Calculated properties

compound & space group & case & method & remark & calculated smallest direct gap [eV] & experimental value \\
\hline
Ag3AtCl2 & Imm2 & - & LDA (VWN) & - & 0.604 & - \\
BaCdOSe & P63mc & - & mTASK & - & 3.316 & - \\
Al2As3Ga & P3m1 & +2.4% isotropic strain within the (11-20) plane & r²SCAN & - & 1.179 & - \\
Bi3SbSe6 & R3m & - & vdW-DF3-opt2 & doubtful: the gap is so narrow that the bands may be crossed or inverted & 0.065 & - \\
wurtz-stannite Ag2S4SiZn & - & +1% isotropic strain within the (001) plane & B1WC & - & 2.429 & unstrained Ag2S4SiZn (monoclinic, Pc): band gap 3.28 eV (direct) \\
Br3Cl2In2Tl3 & Cm & -2.4% isotropic strain within the (001) plane & MVS & - & 1.851 & - \\
Ga4P2AsSb & P-42m & - & M08-HX & - & 2.998 & - \\
AuC2K & P42/mmc & -1.2% isotropic strain within the (001) plane & HISS & - & 3.097 & - \\